First-principles data

Compound, Space group, System, Method, DOS within ~0.2 eV of E_F [states/eV per atom]
Ti3Rh2Pt2, C2/m, "(001) surface, 12.6 Å film", r2SCAN, 0.741